Calculated properties

Crystal  Symmetry  Method  Shear modulus [GPa]  Elastic modulus [GPa]  measured
TlBi25O39  P1, #1  r²SCAN+rVV10  35  89  -
MgRu2O6  P4_2/mnm, #136  r²SCAN  86  226  -
Ta5Ge3  I4/mcm, #140  r²SCAN  119  301  -
Cr2SnTeO8  Cmmm, #65  r²SCAN+U  113  289  -
Ca3Al2O6  R-3, #148  r²SCAN+rVV10  57  147  Ca3Al2O6 (Pa-3): Young's modulus = 145 GPa
Ni3InSn2  P6/mmm  GGA-PBEsol  59  154  -
Hf2TiC2  C2/m, #12  r²SCAN  132  321  -
SbAs3Te6  Cm, #8  r²SCAN+D4  16  39  -
Ag2GeTe2S  Cmc2_1, #36  r²SCAN+rVV10  13  35  -
YCo6P4  P-6m2  r²SCAN  106  271  -
Ba2SrIr  Cmcm, #63  r²SCAN+rVV10  7  19  -
LiNi2Si  Fm-3m, #225  r²SCAN  70  183  -
SbSiTe3  R-3  r²SCAN+D4  13  33  -
BaCrN2  Cmce, #64  r²SCAN  26  71  -
Sr4GaON3  Pbca  r²SCAN  40  101  -
Ga3SiCN3  Pm, #6  r²SCAN  133  328  -
Pt2ZnGa  P4/mmm  r²SCAN+rVV10  71  192  -
La4MgMo2O12  P-1, #2  r²SCAN+U  53  137  -
Mg2MnWO6  R3, #146  r²SCAN+U  76  196  -
Hg2CdS3  Cc  r²SCAN+rVV10  14  39  -
Th2CN  R-3m, #166  LDA  86  221  -
LiGdMo2O8  P2/c, #13  r²SCAN+U  35  92  -
Y2FeCrO6  P2_1/c, #14  r²SCAN  95  247  -
TiTa6W5  Amm2  r²SCAN  72  197  -